DFT results

| crystal | case | functional | remark | result |
|---|---|---|---|---|
| InGaZnO4 (amorphous, surface OH: 6.9 nm⁻²) | band of the Ga-O stretch of OH bonded to Ga (the lower in wavenumber of 2 such; one mode per cell) at the reacting site after the step O-H* + O-AlMe2* → (O)2AlMe* + CH4 (earlier: AlMe3 monomer binds at O-H and loses Me as CH4), cell area 1.2 nm² | PBEsol | one small patch, and a learned potential made the glass; another conformer than in r2SCAN+rVV10; the product may have lower forms | mean length of the stretching bonds 1.826 Å |
| Q³ α-cristobalite SiO2(101) surface (4.9 SiOH nm⁻²) | band of the O-H stretch of weakly hydrogen-bonded OH bonded to Hf and Si (one mode per cell) at the reacting site after the step O-HfI3* + NH3 → O-HfI2(NH2)* + HI (earlier: HfI4 binds at O-H and loses I as HI), cell area 1.6 nm² | r²SCAN+rVV10 | the product may have lower forms | mean length of the stretching bonds 0.971 Å; Cartesian force constant between the bond's two atoms (along the bond) 45.3 eV/Å²; hydrogen-bond length from H to I 2.88 Å |
| bare (110)-oriented Mo | band of the Si-Cl stretch of Cl bonded to Mo and Si (mixed with the Mo-Si stretch of Si bonded to three Cl and Mo; one mode per cell) at the reacting site after the step SiCl4 → SiCl3* + Cl*, cell area 1.1 nm² | r²SCAN+rVV10 | the product may have lower forms | mean length of the stretching bonds 2.181 Å; Cartesian force constant between the bond's two atoms (along the bond) 6.1 eV/Å²; share of the named motion in the band 63 % |
| β-Si3N4(0001) with NH2 and NH coverages of 6.0 and 6.0 nm⁻² | band of the antisymmetric N-H stretch of weakly hydrogen-bonded NH2 bonded to Si (3 modes per cell) at the reacting site before the step N-H* + Si(nPr)(OMe)3 → N-Si(nPr)(OMe)2* + MeOH, cell area 1.5 nm² | PBEsol | - | mean length of the stretching bonds 1.023 Å |
| hydroxylated monoclinic HfO2(-111), with 2.3 terminal OH and 2.3 bridging OH per nm² | band of the Ta-Cl stretch of Cl bonded to Hf and Ta (mixed with the Ta-Cl stretch of Cl bonded to Ta; one mode per cell) at the reacting site after the step O-H* + TaCl5 → O-TaCl4* + HCl, 1.3 nm² cell | rev-vdW-DF2 | the product may have lower forms | mean length of the stretching bonds 2.437 Å |
| Si(110) covered with hydrogen except at the reacting site | band of the Si-H stretch of SiH bonded to Ge and two Si (one mode per cell) at the reacting site after the step BH3(g) → BH2* + H* (at two bonded surface atoms (bare Ge and bare Ge)), cell area 1.3 nm² | rev-vdW-DF2 | the product may have lower forms | mean length of the stretching bonds 1.507 Å |
| hydroxylated α-Al2O3(0001), with 15.3 bridging OH per nm² | band of the Mo-O stretch of O bonded to Al and Mo (one mode per cell) at the reacting site after the step O-MoF5* + H2O → O-MoF4(OH)* + HF (earlier: MoF6 binds at O-H and loses F as HF), 1.4 nm² cell | PBEsol | the product may have lower forms | mean length of the stretching bonds 1.754 Å |
| unpassivated Ge(100) reconstructed into asymmetric dimers with p(2×2) periodicity | band of the Ge-Si stretch of Si bonded to three C and Ge (mixed with the motion of the slab's own bonds; one mode per cell) at the reacting site after the step SiMe3(NMe2) → SiMe3* + NMe2*, cell area 1.3 nm² | r²SCAN+rVV10 | the product may have lower forms | mean length of the stretching bonds 2.393 Å; Cartesian force constant between the bond's two atoms (along the bond) 7.9 eV/Å²; share of the named motion in the band 67 % |